With DFT-PBEsol, we obtain for BeMgZn2S4 (P-42m) (remark: without LO-TO splitting) a highest zone-center phonon of 498 cm⁻¹.